Computed values

Within HSE06, substitutional Sn on an Zn site near the amorphous Al2O3/amorphous InGaZn4O7 interface (2.7 Å into the amorphous InGaZn4O7 from interface 2, at a site bonded to 4 O, Fermi level at the VBM of amorphous InGaZn4O7, against grey Sn and hcp Zn) (remark: one site in one model; not converged with the cell's size; a hybrid's energy for a metal is a doubtful reference; not checked against measurements) is found to have an E_form(q = 0) of 1.36 eV.

Within optB88-vdW//rev-vdW-DF2, HCOO on the (10-15) surface of ruthenium precovered with 5.9 C2H5 species per nm² (1.35 nm² cell) (remark: the same calculation in rev-vdW-DF2 missed its lab check on clean surfaces; the layer rearranges into a higher form than its reference, and a lower one may exist; the layer has a lower arrangement that the search missed; the search may have missed a lower arrangement of the layer) is found to have a formation energy (gas-phase references: H2O, CH4, H2) of 0.90 eV and a weakening of adsorption relative to the clean surface (positive if weaker) of 0.98 eV.

Within HISS, O interstitial near the o-Hf0.5Zr0.5O2(100)/a-Al2O3 interface (0.6 Å into the orthorhombic Hf0.5Zr0.5O2 from interface 1, bonded to 1 Al + 1 Hf + 1 O + 1 Zr at charge +2, bonded to 1 Al + 1 Hf + 1 Zr at charge -2, Fermi level at the VBM of orthorhombic Hf0.5Zr0.5O2, against O2 molecules) (remark: one site in one model; not checked against measurements) is found to have an E_form(q = +1) of -0.34 eV and an E_form(q = 0) of 1.01 eV.

interstitial H near the Al2O3–InAs(001) interface (In-terminated InAs) (2.0 Å into the InAs from interface 2, the lower cation-terminated (001) face of InAs against Al2O3, bonded to 1 As at charge +1, bonded to 1 In at charge -1, Fermi level at the VBM of InAs, against H2 molecules) was studied in r2SCAN (remark: one site in one model; includes a wider rearrangement of the stack; not converged with the cell's size; not checked against measurements), where its E_form(q = +1) equals -0.35 eV.

CH3C(O)CHC(CH2)O adsorbed on Si-terminated IrSi(011) (axes b < a < c) precovered with 2.5 OH per nm² (1.57 nm² cell) was studied in optB88-vdW//rev-vdW-DF2 (remark: the same calculation in rev-vdW-DF2 missed its lab check on clean surfaces), where its formation energy (gas-phase references: CH4, H2O, H2) equals 3.51 eV and its weakening of adsorption relative to the clean surface (positive if weaker) equals -0.03 eV.

Within r2SCAN, substitutional Hf on an Zn site near the amorphous HfO2/amorphous InGaZn4O7 interface (4.1 Å into the amorphous InGaZn4O7 from interface 1, at a site bonded to 4 O, Fermi level at the VBM of amorphous InGaZn4O7, against hcp Hf and hcp Zn) (remark: one site in one model; not checked against measurements) is found to have an E_form(q = +2) of -7.71 eV.

Within HISS, an O vacancy near the interface of amorphous HfO2 on amorphous Al2O3 (4.1 Å into the amorphous HfO2 from interface 1, at a site bonded to 3 Hf, Fermi level at the VBM of amorphous HfO2, against O2 molecules) (remark: one site in one model; not checked against measurements) is found to have an E_form(q = +1) of 3.14 eV, an E_form(q = 0) of 7.23 eV, an E_form(q = -1) of 12.84 eV and an E_form(q = -2) of 18.62 eV.

Within r2SCAN+rVV10//rev-vdW-DF2, NH2 adsorbed on Ru/Si-terminated CsCl-type RuSi(110) precovered with 14.4 Si per nm² (0.97 nm² cell) (remark: the same calculation in rev-vdW-DF2 missed its lab check on clean surfaces; the surface itself rearranges) is found to have a formation energy with NH3(g) and H2(g) as reference states of -0.60 eV and a weakening of adsorption relative to the clean surface (positive if weaker) of -0.28 eV.

Within HISS, substitutional Si on an Al site near the amorphous Al2O3/amorphous InGa3Zn2O8 interface (5.0 Å into the amorphous Al2O3 from interface 2, at a site bonded to 5 O, Fermi level at the VBM of amorphous InGa3Zn2O8, against Si and fcc Al) (remark: one site in one model; a hybrid's energy for a metal is a doubtful reference; not checked against measurements) is found to have an E_form(q = +1) of -1.72 eV.

Within HSE06 (relaxed in HSE06), O_i in a-In-Ga-Zn-O (In:Ga:Zn = 1:1:4) (at a site where it rests at charge 0 as a peroxide ion, with O bonded to Zn at 2.00 Å, In at 2.20 Å, and O bonded to Zn at 1.97 Å, Zn at 1.99 Å, Fermi level at the conduction band minimum, against ½O2) (remark: a learned potential made the glass; not checked against measurements, and a related check on crystals missed; one site in one model) is found to have an E_form, charge state 0 of 0.65 eV.

Within rev-vdW-DF2, SiH2Cl on Co/Si-terminated CoSi(100) with 3.4 preadsorbed CH2CHCH2 per nm² (1.17 nm² cell) (remark: this method missed its lab check on clean surfaces; the layer rearranges into a higher form than its reference, and a lower one may exist) is found to have a formation energy (gas-phase references: SiH4, HCl, H2) of -2.01 eV and a weakening of adsorption relative to the clean surface (positive if weaker) of 0.27 eV.

H/Rh(211) (EtCp precoverage 1.7 nm⁻²) (1.78 nm² cell) was studied in optB88-vdW//rev-vdW-DF2 (remark: the same calculation in rev-vdW-DF2 missed its lab check on clean surfaces), where its ΔEf (vs. H2(g)) equals -0.45 eV.